First-principles data

Task: estimate the r²SCAN result for the point defect V_Zn⁰ (site 1 of 2) in Zn2Hg3CdTe6 (space group Pm) (24 atoms per supercell, pure elements as reference).
Answer: formation energy E_f 2.27 eV

Task: estimate the HSE result for the point defect V_Al⁰ (site 2 of 5) in ordered Ga0.375Al0.625P0.125As0.875 (space group Pm) (32 atoms per supercell, pure elements as reference) (remark: doubtful: it includes the strain energy of another functional's geometry).
Answer: formation energy E_f 5.42 eV

Task: estimate the PET-OMat-S (machine-learned potential) result for a neutral N interstitial in LaPd8Ni4 (space group I4/mmm) (26-atom cell, from the pure elements).
Answer: formation energy E_f 0.87 eV

Q: What does r²SCAN give for the point defect Mn_Sb⁰ in MnLiSb (space group P4/nmm) (24 atoms per supercell, pure elements as reference)?
A: The formation energy E_f is 4.38 eV.

Task: estimate the PET-OMat-S (machine-learned potential) result for a neutral Ge-on-Zr antisite (site 1 of 2) in Zr2TiGeO8 (space group Cmm2) (24-atom cell, from the pure elements).
Answer: formation energy E_f 5.89 eV

Q: What does TM give for a neutral Cs vacancy in CsKCd2P2 (space group P-3m1) (24-atom cell, from the pure elements) (remark: doubtful: it includes the strain energy of another functional's geometry)?
A: The formation energy E_f is 2.10 eV.

Task: estimate the optB86b-vdW result for the point defect K_i⁰ in InKO2 (space group R-3m) (28 atoms per supercell, pure elements as reference) (remark: doubtful: it includes the strain energy of another functional's geometry).
Answer: formation energy E_f 4.38 eV

Q: What does GGA-PBEsol give for the point defect Vac_Sc⁰ in VScF6 (space group Fm-3m) (32 atoms per supercell, pure elements as reference)?
A: The formation energy E_f is 7.65 eV.

Q: What does HSE give for the point defect V_Ga⁰ in ordered In0.2Ga0.2Al0.6P (space group P1) (40 atoms per supercell, pure elements as reference) (remark: doubtful: it includes the strain energy of another functional's geometry)?
A: The formation energy E_f is 5.82 eV.

Task: estimate the GGA-PBEsol result for the point defect H_i⁰ in AlZnY2 (space group P4/mmm) (32 atoms per supercell, pure elements as reference).
Answer: formation energy E_f -0.41 eV

Q: What does GGA-PBEsol give for the point defect V_Ag⁰ (site 2 of 2) in Ag4GeSb3Te8 (space group R-3m) (32 atoms per supercell, pure elements as reference)?
A: The formation energy E_f is 0.06 eV.

Task: estimate the GGA-PBEsol result for the point defect As_P⁰ in MgCa2PAs (space group Cmc21) (30 atoms per supercell, pure elements as reference).
Answer: formation energy E_f 0.06 eV